Formula  Space group  Theory  Remark  Result
cubic TiNiCuZn  F-43m  r²SCAN  metallic, and in good metals electrons carry most of the heat  carrier thermal conductivity at 300 K according to the Wiedemann–Franz law 16 W m-1 K-1; B/G ratio 2.89; vl 5.54 km s⁻¹; transverse speed of sound 2.69 km s⁻¹; Debye-averaged speed of sound 3.03 km s⁻¹; Debye characteristic temperature 387 K; κ_min 1.1 W m-1 K-1
Rb2Cr2O7  C2/c  HSE06  -  theoretical Eg 4.32 eV